First-principles data

At the HSE06 (partly with r2SCAN force constants) + T-matrix and Boltzmann transport level, Pt on the Al site in 2H-AlN (q = -3, Pt relaxed off-site, no electron–phonon scattering, defect density 1e20 cm⁻³, T = 300 K, relaxation time approximation) (remark: the same calculation in r2SCAN missed its lab check on dopants that give free carriers; the defect's scattering is probably a little low) shows an upper cutoff frequency for 50% of the cumulative phonon thermal conductivity of 6.0 THz and a phonon mean free path at 50% cumulative thermal conductivity of 42 nm. According to r2SCAN + T-matrix and Boltzmann transport, a H interstitial defect in β-SiC (defect charge +1, conc. 1E20 cm-3, temp. 300 K, relaxation-time approx., w/o free-carrier scattering) (remark: this method missed its lab check on dopants that give free carriers; the defect's scattering is probably a little low; rough, as an atom is too loosely held to be harmonic; its structure depends on the supercell's size) has an upper cutoff frequency for 50% of the cumulative phonon thermal conductivity of 7.2 THz and a phonon mean free path at 50% cumulative thermal conductivity of 110 nm.